First-principles data

Au$_3$BiSe$_4$ [I$\bar{4}$2m]
functional: r2SCAN
589 nm reflectivity: 43.88 %
real part of the complex refractive index at 589 nm: 2.602
optical constant k at λ = 589 nm: 2.361
real part of the complex refractive index at 193 nm: 1.929
optical constant k at λ = 193 nm: 1.520

TiB$_{12}$ [Fm$\bar{3}$m], using the HfB$_{12}$ cell parameters
functional: LAK
N(E) within ~0.4 eV of E$_F$: 0.139 states/eV per atom

CrFe$_3$ [P$\bar{6}$m2]
functional: r2SCAN
N(E) within ~0.2 eV of E$_F$: 1.254 states/eV per atom
avg. Fermi velocity v$_F$: 2.811 10⁵ m/s

C$_6$H$_6$Cl$_6$FeO$_9$Ru$_2$ [P$\bar{1}$], 1.5 GPa
functional: DD-RSH-CAM
theoretical bandgap: 5.66 eV

AlAg$_5$Zn$_2$ [I4/mmm], using the MgAg$_5$Zn$_2$ cell parameters
functional: PBEsol
remark: doubtful: the k-mesh, or the interpolation on it, may be too coarse
N(E) within ~0.2 eV of E$_F$: 0.232 states/eV per atom

Cs$_2$Te$_3$ [Cmc2$_1$], -1% strain applied along the [100] axis
functional: r2SCAN
d$_{max}$ from Cs to its first coordination shell: 4.167 Å
average strain perpendicular to the loading direction: 0.297 %

ordered LaRh$_2$Ga$_{0.5}$Al$_{1.5}$ [P$\bar{4}$m2]
functional: PET-OMat-S (machine-learned potential)
lowest optical phonon frequency at Γ (imaginary shown as negative): 40.41 cm^-1

CaCuO2 [Cmmm], -3% biaxial strain in the (010) plane
functional: r2SCAN
d$_{max}$ from O to its first coordination shell: 1.934 Å
strain component in the direction normal to (010): 1.127 %